DFT-r2SCAN gives a (110) slab of Bi₂TiO₅ (Cmc2₁, orthorhombic) (outermost layer Bi, subsurface O) a tensile surface stress averaged over directions of 0.3 N/m. DFT-r2SCAN predicts that a (112̄0) slab of Ca₄Ag₃Sn (R3̄m, rhombohedral) (outermost layer Ca₄Ag₃Sn, subsurface Ca₄Ag₃Sn) has a tensile surface stress averaged over directions of 0.7 N/m. DFT-r2SCAN predicts that a (101) slab of NiRh₄Al₃ (P4/mmm, tetragonal) (outermost layer a half layer of Al, subsurface 2 Rh) has a tensile surface stress averaged over directions of 1.5 N/m. DFT-r2SCAN predicts that a (100) slab of Na₂TeO₃ (P2₁/c, monoclinic) (outermost layer O, subsurface Na₂TeO) has a tensile surface stress averaged over directions of 0.5 N/m. r2SCAN+rVV10 predicts that a (041) slab of HfTe₅ (Cmcm, orthorhombic) (outermost layer Te (out of 3 Te), subsurface Te, Hf, Te, 3 Te, 2 Te (out of 3 Te) and Te) has a tensile surface stress averaged over directions of 0.4 N/m. DFT-r2SCAN gives a (100) slab of UAsP (P4/nmm, tetragonal) (outermost layer UAsP, subsurface UAsP) a tensile surface stress averaged over directions of 0.5 N/m. DFT-r2SCAN predicts that a (101̄0) slab of Y₃Sc₃NiTe₂ (P6̄2m, hexagonal) (outermost layer Y, subsurface Te) has a tensile surface stress averaged over directions of 0.1 N/m. DFT-r2SCAN gives a (001) slab of Ca₃SnS₄ (P4/mmm, tetragonal) (outermost layer a half layer of SnS, subsurface CaS) a tensile surface stress averaged over directions of 1.3 N/m. DFT-r2SCAN predicts that a (001) slab of Ca₃MgPd₃ (Cmcm, orthorhombic) (outermost layer a half layer of Mg, subsurface Pd) has a tensile surface stress averaged over directions of 1.0 N/m. r2SCAN+rVV10 predicts that a (001) slab of Ba₃SiI₂ (Fddd, orthorhombic) (outermost layer a half layer of Ba, subsurface I) has a tensile surface stress averaged over directions of 0.0 N/m. DFT-r2SCAN predicts that a (010) slab of BaSn (Cmcm, orthorhombic) (outermost layer Ba, subsurface Sn) has a tensile surface stress averaged over directions of 0.5 N/m. r2SCAN+U gives a (112̄0) slab of BaZnMnF₆ (P312, trigonal) (outermost layer F, subsurface F and F) a tensile surface stress averaged over directions of 0.4 N/m. DFT-r2SCAN gives a (110) slab of Ba₅Mg₂ (Ibam, orthorhombic) (outermost layer Ba, subsurface Mg) a tensile surface stress averaged over directions of 0.2 N/m. DFT-r2SCAN predicts that a (111) slab of linnaeite (Co₃S₄) (outermost layer a half layer of Co, subsurface S) has a tensile surface stress averaged over directions of -1.5 N/m. r2SCAN+rVV10 gives a (112̄0) slab of ordered Hg₀.₈Cd₀.₂Te (P3m1, trigonal) (outermost layer Hg₄CdTe₅, subsurface Hg₄CdTe₅) a tensile surface stress averaged over directions of 0.2 N/m. r2SCAN+rVV10 predicts that a (100) slab of BaBi₂S₄ (Cmcm, orthorhombic) (outermost layer BaBi₂S₄, subsurface BaBi₂S₄) has a tensile surface stress averaged over directions of 1.0 N/m. r2SCAN+rVV10 predicts that the (101) surface of AuSb2F12 (P-1) (ending in 2 F over F) has a tensile surface stress averaged over directions of 0.1 N/m. DFT-r2SCAN predicts that a (100) slab of YMg₂Pd (Cmcm, orthorhombic) (outermost layer YMg₂Pd, subsurface YMg₂Pd) has a tensile surface stress averaged over directions of 0.8 N/m. DFT-r2SCAN predicts that a (010) slab of Sr₃Pd₂Sn₄ (C2/m, monoclinic) (outermost layer Sr₃Pd₂Sn₄, subsurface Sr₃Pd₂Sn₄) has a tensile surface stress averaged over directions of 0.5 N/m. DFT-r2SCAN gives the (111) surface of Y3In5 (Cmcm) (ending in Y over Y and 2 In) a tensile surface stress averaged over directions of 1.3 N/m. DFT-r2SCAN gives a (001) slab of Zr₆C₂O₃N (C2/m, monoclinic) (outermost layer a half layer of O, subsurface 3 Zr) a tensile surface stress averaged over directions of 0.3 N/m. r2SCAN+rVV10 gives a (0001) slab of La₂Al₂I (P6₃/mmc, hexagonal) (outermost layer a half layer of I, subsurface La) a tensile surface stress averaged over directions of 0.2 N/m. DFT-r2SCAN predicts that a (011) slab of La₂Ni₂Zn (Immm, orthorhombic) (outermost layer La, subsurface Ni) has a tensile surface stress averaged over directions of 1.0 N/m. DFT-r2SCAN gives a (101) slab of oP10-CrB₄ (outermost layer B, subsurface B and Cr) a tensile surface stress averaged over directions of 0.2 N/m.